DFT results

compound & space group & system & theory & lattice parameter a [Å] & cell length b [Å] & lattice constant c [Å] & mean dopant-site bond length (CN = 3) [Å] & relative variation of the volume per atom [%] \\
\hline
monoclinic ordered HfGe1.5Si0.5N4 & Cm & Sb-on-Ge substitution (3-fold site), site fraction 1/6 & r2SCAN & 10.30 & 5.988 & 6.120 & 2.036 & 3.181 \\